Computed values

V$_\text{S}^{0}$ (next to 3 Zr) in a sheet of ordered Zr$_{0.75}$Ti$_{0.25}$S$_{2}$ (36-atom supercell) was studied in PBEsol (remark: doubtful: the moment doesn't fit the electron count, so bands are partly filled on this k-mesh), where its total spin moment per cell equals 0.521 μ_B and its highest spin magnetic moment among all atomic sites equals 0.050 μ_B.

Within r2SCAN, K$_{2}$TiBrCl$_{5}$ (I4mm) (remark: doubtful) is found to have a CBM effective mass of 2.37 m₀.

Within HSE06, Sn$_\text{Te}^{0}$ in AgSn$_{2}$TeSe$_{3}$ (R$\bar{3}$m) (28-atom supercell) is found to have an electronic density of states near the Fermi level (within about 0.4 eV) of 0.234 states/eV per atom.

Within PBEsol, Ba3SrSi6 (Amm2) is found to have a volume of 25.9 Å^3/atom.

A (1 0 1) slab of Y$_{2}$NiAl$_{4}$Si$_{2}$ (yttrium nickel aluminum silicide) (I4/mmm) (8.0 Å slab) was studied in r2SCAN, where its work function equals 3.98 eV.

In$_{2}$GaAl$_{3}$Sb$_{6}$ (indium gallium aluminum antimonide) (P1) was studied in r2SCAN, where its lattice constant a equals 6.290 Å, its b equals 7.698 Å and its unit-cell parameter c equals 8.902 Å.

Within PET-OMat-S (machine-learned potential), the Co-Ni compound Co$_{4}$Ni$_{3}$ (Immm) is found to have a bulk modulus of 183 GPa.

Within PET-OMat-S (machine-learned potential), LiAuBr$_{2}$ (lithium gold bromide) (R$\bar{3}$m) is found to have a volume of 28.1 Å^3/atom.

the Nb-Mo-W-Al compound NbMo$_{3}$WAl (Cm) was studied in r2SCAN, where its Mo–neighbour distance averaged over the 8 closest atoms equals 2.726 Å and its Nb–neighbour distance averaged over the 8 closest atoms equals 2.786 Å.

FePd4Co2Pt2 (C2/m) was studied in MACE-MPA-0 (machine-learned potential), where its polycrystalline shear modulus in the Voigt-Reuss-Hill approximation equals 74.79 GPa, its Young's modulus (Voigt–Reuss–Hill average) equals 198.3 GPa, its maximum phonon frequency at Γ (simulation cell) equals 210.7 cm^-1, its FePd$_{4}$Pt$_{4}$–FePd$_{4}$Co$_{4}$ mixing energy (C2/m endmembers as reference) equals 1.189 meV atom⁻¹, its Hill-averaged Poisson ratio equals 0.326 and its longitudinal wave velocity of the polycrystalline aggregate equals 4.769 km/s.

Within HSE06, D019 Mg$_{3}$Y is found to have an electronic density of states near the Fermi level (within about 0.4 eV) of 0.617 states/eV per atom.

Within PBEsol, LaRuPdSi$_{2}$ (lanthanum ruthenium palladium silicide) (I$\bar{4}$m2) is found to have a bulk modulus of 140 GPa.

Within PBEsol, the (1 0 0) Cs$_{2}$SnCl$_{2}$I$_{2}$ surface (I4/mmm) (13.8 Å slab) is found to have a CBM depth below vacuum of 2.92 eV.

Cu2HfP2 (C2/m) was studied in PBEsol, where its volume equals 14.8 Å^3/atom.

Hf$_{2}$Pt$_{9}$Sb (hafnium platinum antimonide) (P4/mmm) was studied in HSE06, where its electronic density of states near the Fermi level (within about 0.4 eV) equals 0.264 states/eV per atom.

Within HSE12s, the Au-Cu compound AuCu$_{4}$ (I4/mmm) is found to have an electronic density of states near the Fermi level (within about 0.2 eV) of 0.222 states/eV per atom.